Computed values

| compound | symmetry | functional | ε′(633 nm) | absorptive part ε_2 of the complex permittivity for 633 nm light |
|---|---|---|---|---|
| CrFe2GaC | P4/mmm, tetragonal | r2SCAN meta-GGA | 3.7 | 19 |
| La3SnSb | Cmmm, orthorhombic | r2SCAN+rVV10 | 3.8 | 15 |
| Ba6Sb3O2 | I4/mmm, tetragonal | r2SCAN+rVV10 | 7.2 | 1.6 |
| Pd2AuSb | P4/mmm, tetragonal | r2SCAN meta-GGA | -8.4 | 21 |
| Pd9Al2Bi | P4/mmm, tetragonal | r2SCAN meta-GGA | -5.5 | 32 |
| InGa2 | Imma, orthorhombic | r2SCAN meta-GGA | -43 | 28 |
| Ti4IrAl | C2/m, monoclinic | r2SCAN meta-GGA | 2.4 | 29 |
| Ag2AuF | R3m, rhombohedral | r2SCAN meta-GGA | 5.4 | 3.4 |
| Ca3Pt4Zn4 | Immm | r2SCAN meta-GGA | -5.7 | 17 |
| BaAg6Sn6 | Immm, orthorhombic | r2SCAN meta-GGA | -12 | 24 |
| LaPdGaGe2 | I-4m2, tetragonal | r2SCAN meta-GGA | 2.4 | 22 |
| Hf2TiN | Immm, orthorhombic | r2SCAN meta-GGA | 1.7 | 24 |